CH3CHOH on the (111) surface of iridium precovered with 7.8 CO species per nm², cell cross-section 1.03 nm^2; rev-vdW-DF2 (remark: this method missed its lab check on clean surfaces; the layer rearranges into a higher form than its reference, and a lower one may exist); formation energy E_f with respect to gaseous CH4, H2O and H2: 1.66 eV; E_ads − E_ads(clean surface), positive if weaker: 0.53 eV
AlAs (F-43m), Zn on Al's site at the Al core of the 90° Shockley partial, Burgers vector 1/6⟨112⟩, line along ⟨110⟩, glide plane (111), core structure: glide set, with the double-period reconstruction, one defect per 16.1 Å of line; DFT (r2SCAN); Zn nearest-neighbour distance at the dislocation core (q = +1): 2.37 angstrom; Löwdin charge on Zn at the dislocation core in charge state +1: 1.20 e; distance r from the core center, most stable site, charge state +1: 3.4 angstrom; Voronoi excess volume, before segregation, of its most favourable core site at charge +1: 6.2 %
(Sr, Nb)-codoped t-HfO2 (P42/nmc) with dopants on 3.12% and 6.25% of cation sites, respectively, zero stress, one Hf29Nb2SrO64 special quasirandom structure (SQS); hybrid DFT (HSE06) (remark: not checked against measurements; the tetragonal cell is distorted, and is tetragonal only on average); mean optical dielectric constant: 4.50
cubic GaAs, H–Mg complex (H_i–Mg_Ga), charge 0, atom: As with 3 Ga at 2.42 to 2.43 Å and 1 Mg at 2.48 Å, 2.5 Å from the defect; DFT (r2SCAN); As Bader charge q (ground state): -0.99 e; Δq_Bader(As) relative to the pristine bulk: -0.32 e
wurtzite ZnS with Mg on 33.3% of the cation sites, stress-free, one quasi-random Zn32Mg16S48 cell, lowest unconstrained path found for polarization reversal in 48 formula units; DFT (r2SCAN) (remark: not checked against measurements); barrier height for polarization switching: 68.1 meV per formula unit
amorphous indium gallium zinc oxide with an atomic ratio of In:Ga:Zn = 5:1:3, O atom (bonded to 1 Ga and 2 Zn; to 1 In, 1 Ga and 1 Zn without the defect; 2.97 Å from the defect) at interstitial H (charge -1; as a hydroxyl; nearest metals Ga at 2.3 Å, Zn at 2.4 Å, In at 2.7 Å, Zn at 2.8 Å and In at 2.9 Å); LAK on r²SCAN geometries (remark: such values missed their lab check; a learned potential made the glass; it may ionize in a larger cell; metals trap two of the electrons, and in HSE06 such forms are almost never as stable as charge +1; includes a lasting rearrangement of the glass); ¹⁷O QCC (C_Q): 4.07 MHz
oxygen vacancy (V_O) close to the interface of ZnO(11-20) with amorphous Al2O3, a-Al2O3, distance to interface 1: 2.1 Å, site coordination: 3 Al, E_F = E_VBM(ZnO), reference: O2 molecule; DFT (r2SCAN) (remark: one site in one model; not converged with the cell's size; a lower structure may be missing; not checked against measurements); E_f (q = +2): 0.67 eV
ordered GeSe0.75S0.25 (P-1), Sn incorporated on the Ge sublattice, ordered alloy, 2i site coordinated by 1 S and 2 Se, mean distance 2.53 Å; DD-RSH-CAM; single stable charge state of the dopant: 0.00 e
amorphous In-Zn-O with In:Zn = 1:1, Zn atom (bonded to 4 O; 3.85 Å from the defect) at an O vacancy (charge +2; the missing O was bonded to 4 In; nearest metals In at 2.6 Å, In at 2.7 Å, In at 2.7 Å, In at 2.8 Å and Zn at 3.4 Å); HSE06 on r²SCAN geometries (remark: such values missed their lab check; a learned potential made the glass; includes a lasting rearrangement of the glass); electric quadrupole interaction constant C_Q(⁶⁷Zn): 24.4 MHz
bare Pt(111), surface Pt atom (bonded to 9 Pt, and to C of the adsorbate; 0.2 Å above the adsorbate-free surface's top heavy atom; one of 2 alike) beside reacted GaEt3 (split into C2H5Ga (on Pt) and 2 × C2H5 (on Pt)), coverage 0.94 per nm²; r²SCAN ΔSCF on r²SCAN+rVV10 geometries (remark: its lab check passed, but had no case like this; other products may be lower); E_B(Pt 4f7/2) (E_F = 0, calibrated to one experimental line): 71.52 eV; Pt 4f7/2 CLS relative to the substrate component: 0.46 eV; initial-state term of ΔE_B(Pt 4f7/2) relative to the substrate line: -0.02 eV; Pt 4f7/2 XPS shift due to final-state effects, measured from the substrate's own peak: 0.48 eV
amorphous indium gallium zinc oxide with an atomic ratio of In:Ga:Zn = 1:3:6, O atom (bonded to 1 Ga and 2 Zn; 3.54 Å from the defect) at an O vacancy holding one H (charge -1; as H on metal; the missing O was bonded to 2 Ga and 2 Zn; nearest metals Zn at 1.8 Å, Zn at 2.2 Å, Ga at 2.7 Å, Ga at 3.1 Å and Ga at 3.4 Å); HSE06 on r²SCAN geometries (remark: such values missed their lab check; a learned potential made the glass; it may ionize in a larger cell; metals trap two of the electrons, and in HSE06 such forms are almost never as stable as charge +1; the sign means little, as η is near 1); ¹⁷O QCC (C_Q): 4.39 MHz
amorphous indium gallium zinc oxide with an atomic ratio of In:Ga:Zn = 1:1:4, O atom (bonded to 1 In and 3 Zn; 2.75 Å from the defect) at an O vacancy (charge +2; the missing O was bonded to 1 Ga and 2 Zn; nearest metals Zn at 2.1 Å, Zn at 2.3 Å, Ga at 2.9 Å, Zn at 3.1 Å and Zn at 3.2 Å); DFT (r2SCAN) (remark: such values missed their lab check; a learned potential made the glass); ¹⁷O QCC (C_Q): -0.99 MHz; quadrupolar asymmetry parameter η_Q: 0.58
Al2Cu (I4/mcm), randomly placed interstitial B atoms, 6.2 defects per 100 lattice sites; DFT-PBEsol (remark: the interstitials may not be on their most stable site); crystal density: 4.43 g cm⁻³; (V − V_perfect)/V_perfect at equal number of lattice sites (uncertainty ≥ 0.5 pp): 3.2 %
α-quartz SiO2 (P3221), Ir on Si's site, charge -1, spin 1, about C2 symmetry, nucleus: Si with 4 O at 1.60 to 1.62 Å, 3.03 Å from the atom with the most spin, mean of 2 alike; hybrid DFT (HSE06); net spin within the atom's Voronoi cell: 0.002 electrons; l = 0 projected spin population in the atom's PAW sphere: -0.001 electrons; d-orbital spin population in the atom's PAW sphere: 0.002 electrons
W (Im-3m), interstitial W at the ⟨100⟩ edge dislocation, dislocation with b = ⟨100⟩ lying along ⟨011⟩ in the (011) slip plane, defect–image distance 8.9 Å along the line; DFT-PBEsol; distance from the dislocation core center to the most stable site: 1.3 angstrom; ΔV/V (Voronoi) of its most favorable site in the clean core: 11.6 %
the aqueous oxidation of the Si-Si bond of SiH2-SiH2 in the ring SiH2(SiH2)4 (a cluster model of amorphous silicon) by peracetic acid, 3 further explicit waters, etchant at 1 mol/L, multistep oxidation; r²SCAN-D4/SMD//B3LYP-D4 (remark: this method missed its lab check); effective activation Gibbs energy at 25 °C (maximum rise above the lowest preceding minimum, reactants included): 81.2 kJ/mol; per-bond log10 TST rate (rate in s⁻¹) for 1 M etchant at T = 25 °C: -1.4
RhAl (Pm-3m), Cd on Rh's site; DFT (r2SCAN) (remark: not checked against measurements; may not be converged with the cell's size); solution energy of Cd relative to bulk Cd and bulk Rh: 3.94 eV
fluorinated (-111) facet of m-HfO2 carrying 18.3 F per square nanometre, ligand transfer F* + SiFCl3 → Cl* + SiF2Cl2, which hands Cl to a top Hf atom (originally bonded to 5 F and 3 O), 1.31 nm^2 surface supercell; RPBE//r²SCAN+rVV10 (remark: not checked against measurements; the starting site has a lower form; the surface is metastable, as it has a lower form); ΔE_ads before reaction (negative if bound): 0.51 eV; reaction energy before product desorption, relative to the separated reactants: 1.29 eV; energy of the separated products relative to the separated reactants, in the most stable surface configuration found: 0.09 eV
amorphous InGaZnO4 with 6.9 OH per nm², band of the umbrella of CH3 bonded to C (2 modes per cell) at the reacting site before the step O-AlMe(OiPr)* + H2O → O-Al(OH)(OiPr)* + CH4 (earlier: AlMe2(OiPr) monomer binds at O-H and loses Me as CH4), 1.2 nm² cell; DFT-PBEsol (remark: such values missed their lab check in r2SCAN+rVV10; one small patch, and a learned potential made the glass); harmonic freq. (intensity-weighted avg.): 1334 cm^-1
(100)-oriented Si0.5Ge0.5 in the 2×1 dimer reconstruction with one chemisorbed Cl at every dimer atom, C atom (bonded to 3 H and N; C-N 1.45 Å; one of 6 alike) of intact adsorbed Hf(NMe2)4, adsorbed at an areal density of 0.82/nm²; HSE06 ΔSCF on r²SCAN+rVV10 geometries (remark: its lab check passed, but had no case like this; one random arrangement of the alloy; at best metastable, as a reacted form is lower); C 1s BE (vs. E_vac of the adsorbate-free surface, one-point calibration to experiment): 291.04 eV
unmodified RuO2 (110) surface, ordered monolayer of the carboxylic acid C9H18O2 (R-COOH → RCOO* + H*, R = octyl, H* on a surface anion); rev-vdW-DF2 (remark: not checked against measurements; r2SCAN+rVV10's magnetism here may be an artefact; a small difference, which magnifies errors; at one density or more, not every molecule is bonded to the surface; at one density or more, protons moved, so the layer isn't quite the equation's product; at one density or more, without spin, though the layer may be magnetic); reaction energy ΔE_r per molecule inserted into the monolayer (from 3.40 to 5.10 molecules/nm², negative if downhill): -1.4 eV
amorphous In-Zn oxide (In:Zn = 1:5), O atom (bonded to 1 In and 3 Zn; 3.13 Å from the defect) at an O vacancy (charge 0; the missing O was bonded to 1 In and 3 Zn; nearest metals Zn at 1.5 Å, Zn at 2.0 Å, Zn at 2.4 Å, In at 2.5 Å and Zn at 3.1 Å); DFT (r2SCAN) (remark: such values missed their lab check; a learned potential made the glass); ¹⁷O QCC (C_Q): 1.99 MHz; quadrupolar asymmetry parameter η_Q: 0.49
the gas-phase protolysis Pt(CH3)2(CO)2 + HI → Pt(CH3)I(CO)2 + CH4; ωB97M-V//ωB97X-D3(BJ) (remark: this method missed its lab check on transition metals' reaction enthalpies); enthalpy change from reactants to products at 298 K: -131.5 kJ/mol; free enthalpy of reaction Δ_rG at 100 °C and 1 bar: -127.1 kJ/mol; free enthalpy of reaction Δ_rG at 200 °C and 1 bar: -125.7 kJ/mol; free enthalpy of reaction Δ_rG at 300 °C and 1 bar: -124.1 kJ/mol; free enthalpy of reaction Δ_rG at 400 °C and 1 bar: -122.3 kJ/mol
[Y(H3SiO4)(OH)(H2O)6]+ (solvent: water), square antiprismatic, singlet, ligand bound by 1 O, protonated at O ×3; ligand, in any protonation state: silicate; B3LYP-D4/C-PCM with no outer waters; Y–O(ligand) bond length: 2.222 angstrom; Y–OH bond length: 2.236 angstrom; length of the shortest Y–OH₂ bond: 2.456 angstrom; d_max(Y–OH2): 2.497 angstrom